First-principles data

* V2Fe5Pt [C222]: DFT-r2SCAN (remark: doubtful) magnetic moment 1.14 μB per atom
* Co2V2O7 [C2/m]: BEEF-vdW magnetic moment 0.55 μB per atom